Crystal, Symmetry, Theory, Mean density of states in a window of roughly ±0.4 eV centred on EF [states/eV per atom], Spin polarization near the Fermi level [%], Maximum spin magnetic moment on a single atom [μB]
Ge2 Mn2 Sr1, Fmmm, HSE06, 0.300, -23.91, 4.347